- O/Cu(110) with 16.7 O atoms nm⁻² adsorbed on the originally clean surface, 0.72 nm² cell: r²SCAN+rVV10 (remark: a rebuilt layer, which a real surface needn't reach; from a provisional projection; r2SCAN+rVV10's magnetism here may be an artefact) mean ICOHP of the intact back bonds to Cu before the modification (lifted surface Cu bonded to 2 O of the added atoms) -0.92 eV, mean ICOHP of the intact back bonds to Cu after the modification (lifted surface Cu bonded to 2 O of the added atoms) -0.39 eV